Computed values

Formula  Symmetry  System  Functional  Calculated widest DOS gap near the Fermi level EF [eV]  Calculated energy gap between occupied and unoccupied states [eV]  net spin magnetisation per cell [μB]  Highest spin magnetic moment among all atomic sites [μB]
hexagonal La2O2S  P-3m1  neutral H interstitial, 30-atom cell  HSE03  2.451  0.941  1  0.287